Formula  Case  Functional  Remark  Result
Mo(NH₂)I₃* + H* → Mo(NH₂)I₂* + HI* on the Mo/N-terminated β-Mo₂N(001) surface  -  rev-vdW-DF2  this method puts whole depositions too far uphill; the program warned about an electronic state; close to its periodic image, so may depend on the cell's size  reaction energy (each species adsorbed separately) 1.89 eV
first transition state (TS1) along the pathway by which HF breaks the In–P bond of InCl₂(H₂O)-PH₂ (a cluster representing InP) in water  3 further explicit waters, etchant at 1 mol/L, a path on which the metal first binds the new group; at this point: In-F forms and H transfer  B3LYP-D4/C-PCM  -  In-P distance (bond to the leaving group) 2.506 Å; magnitude of the imaginary frequency 94 cm-1; In-F distance (forming bond) 2.550 Å; angle between the forming bond and the bond to the leaving group 84 degrees
reaction OH* → H* + O* on Mo/Si-terminated tetragonal MoSi2(110)  -  harmonic transition-state theory on optB88-vdW//rev-vdW-DF2  the same calculation in rev-vdW-DF2 missed its lab check on barriers  log10 of the forward rate constant in s⁻¹ (200 °C) 6.4; log10 of the forward rate constant in s⁻¹ (300 °C) 7.6; log10 of the forward rate constant in s⁻¹ (400 °C) 8.4; log10 of the backward rate constant in s⁻¹ (300 °C, per site at unit coverages) 2.2
clean (0001) facet of Ru  reaction [C2H3O2]* + AlMe3 → Me* + [C2H3O2]AlMe2* (AlMe3 = trimethylaluminium) at a full inhibitor layer of acetic acid (bound by AcOH → C2H3O2* + ½ H2; 7.6 per nm²), 1.57 nm² cell, gas at 10 Pa  transition-state theory on optB88-vdW//r2SCAN+rVV10  not checked against measurements; with estimated vibrations  Arrhenius activation energy of the reaction from the adsorbed state (250 °C) 1.78 eV; log10 of the rate constant of the reaction from the adsorbed state in s⁻¹ (250 °C) -4.1; log10 of the forward rate per site in s⁻¹, ignoring the reverse reaction (250 °C) -10.4
electron-induced dipolar dissociation of gaseous PO₂H into PO₂⁻ and H⁺  -  r2SCAN-D4//ωB97X-D3(BJ)  not checked against measurements  thermochemical threshold energy at 0 K 13.76 eV
wurtzite Al₀.₇₅Sc₀.₂₅N(0001) thin-film capacitor with its top and bottom W(110) electrodes shorted together  8 cation planes thick, ordered alloy with zigzag chains of the rarer cation, bcc W strained to fit the film, abrupt single-domain model, at the interface that the polarization points away from  r2SCAN+rVV10  not checked against measurements; the electrode is strained by up to 6.7%  distance from the film's outermost cations to the electrode's first plane 2.61 Å; buckling of the electrode's first plane 0.51 Å; Bader charge of the nearer half of the electrode 3.64 e/nm²; mean Bader charge of the film's outermost N -2.04 e; greatest height of the film's N beyond its outermost cations 0.78 Å
rutile TiO2 with 1 Ca for Ti and 1 O vacancy in 16 formula units  lowest arrangement found, stress-free, space group Fmm2  DFT (PBEsol)  not checked against measurements; the rutile cell can't hold a distortion that may lower it  calculated band gap 2.04 eV
H-covered 4H-SiC(0001)  reaction H* + H* → H2(g) (recombinative desorption) at two neighbouring top atoms (Si-H and Si-H), 0.98 nm² cell  transition-state theory on HSE06-D3(BJ)//r2SCAN+rVV10  r2SCAN+rVV10 missed its lab check on barriers; a spin crossing wasn't calculated  log10 of the rate constant of crossing the barrier in s⁻¹ (1100 °C) 3.3; log10 of the rate constant of crossing the barrier in s⁻¹ (1350 °C) 5.2; log10 of the rate constant of crossing the barrier in s⁻¹ (1600 °C) 6.6
fcc nickel  platinum at a substitutional site (Pt(Ni))  RPBE  -  local moment on the solute 0.3 μB; change in the total moment from the defect -0.3 μB
Cl/Mo(110) with 7.2 Cl atoms nm⁻² adsorbed on the originally clean surface  reaction 1/2 Cl2(g) → Cl(surface), 0.84 nm² cell  rev-vdW-DF2//r2SCAN+rVV10  r2SCAN+rVV10 missed its lab check  mean reaction energy (from zero up to this coverage) -2.89 eV; mean reaction energy (from 4.8 per nm² up to this coverage) -2.64 eV
SiMe3(NEt2) adsorbed on amorphous Al2O3 with 7.2 OH per nm²  coverage 0.90 per nm², intact  r2SCAN+rVV10  not checked against measurements; one small patch, and a learned potential made the glass; the surface is metastable, as it has a lower form  adsorption energy (negative if bound) -1.10 eV
the gas-phase insertion Ni(tmeda)Cl2 + SiH2 → Ni(SiH2Cl)(tmeda)Cl  tmeda: tetramethylethylenediamine  collision theory for hard spheres 5 Å across  not checked against measurements; no saddle was found, and the real rate may be far lower; needs a change of spin, so may be far slower; may be far slower at low pressure  log10 of an upper bound on the rate constant in cm³ molecule⁻¹ s⁻¹ (100 °C, singlet path, high-pressure limit) -9.4; log10 of an upper bound on the rate constant in cm³ molecule⁻¹ s⁻¹ (200 °C, singlet path, high-pressure limit) -9.3; log10 of an upper bound on the rate constant in cm³ molecule⁻¹ s⁻¹ (300 °C, singlet path, high-pressure limit) -9.3; log10 of an upper bound on the rate constant in cm³ molecule⁻¹ s⁻¹ (400 °C, singlet path, high-pressure limit) -9.2